Calculated properties

wurtzite Al<sub>0.75</sub>Sc<sub>0.25</sub>N with 8.33% B on the cation sublattice, (0001) thin film under 0% biaxial strain, one quasirandom Al<sub>32</sub>Sc<sub>12</sub>B<sub>4</sub>N<sub>48</sub> supercell by r2SCAN+rVV10 (remark: not checked against measurements) → longitudinal wave velocity along the c axis at constant electric displacement 9.36 km/s
α-Al2O3 (R-3c), Ir on Al's site, net spin 1 μB at charge +1 and 0 μB at charge 0 by r2SCAN + one-dimensional multiphonon theory with HSE06 coupling (remark: such values missed their lab check badly, and real capture can be far faster) → hole trapping cross-section at 300 K, direct multiphonon mechanism, trap charge 0 before capture 2e-17 cm²
4H-SiC, Co<sub>i</sub> center, N↑ − N↓ equivalent to 1 μB at q = 0 and 0 μB at q = -1 by DFT (r2SCAN) (remark: one charge is never the lowest (negative U); this method missed its lab check) → (0/-) acceptor level above the valence band 1.38 eV, (0/-) acceptor level below the conduction band 1.23 eV
decomposition of adsorbed SiH(CH<sub>3</sub>)<sub>3</sub> to adsorbed SiH(CH<sub>3</sub>)<sub>2</sub> and adsorbed CH<sub>3</sub> on the W(110) surface by harmonic transition-state theory on rev-vdW-DF2 (remark: this method missed its lab check on barriers; the path may rise further; it probably has a faster way to split; only an estimate, as no saddle converged; a reactant or product has no intact minimum) → log10 k<sub>b</sub> (s⁻¹ per site, unit coverages) at 300 °C 1.4